Task: estimate the MACE-MPA-0 (machine-learned potential) result for HfSnSe₂S₂ (space group #1).
Answer: formation energy from the elements -0.76 eV per atom

Q: What does DFT-PBEsol give for RbAgHfTe₃(010) (space group #11) (4.2 Å thick film)?
A: The surface formation energy is 0.27 J m⁻².

Task: estimate the PET-OMat-S (machine-learned potential) result for a neutral Cr-on-Si antisite defect in CrSi₂ (space group #139) (27-atom supercell, Cr-rich conditions).
Answer: defect formation enthalpy ΔHf 1.02 eV

Q: What does DFT-PBEsol give for the (010) surface of PdNiGe2 (space group P21/m) (7.0 Å film)?
A: The WF is 4.56 eV.

Q: What does DFT (LDA) give for neutral interstitial N in Y₃Pd₄ (space group #148) (28-atom supercell)?
A: The N(E) within ~0.4 eV of EF is 0.477 states/eV per atom.

Q: What does MACE-MPA-0 (machine-learned potential) give for Bi3Se2S (space group P-3m1) (remark: without LO-TO splitting)?
A: The highest Γ-point phonon frequency is 150 1/cm.

Q: What does DFT-PBE give for neutral interstitial Li in InGaAl₂P₄ (space group #156) (32-atom supercell) (remark: doubtful)?
A: The net spin magnetisation per cell is 0.421 μ_B and the largest atomic spin magnetic moment is 0.011 μ_B.

Task: estimate the LAK result for a neutral missing C atom (site 3 of 6) in SnSi₅C₆ (space group #8) (pure-element reservoirs, 36-atom supercell) (remark: doubtful: it includes the strain energy of another functional's geometry).
Answer: defect formation enthalpy ΔHf 5.06 eV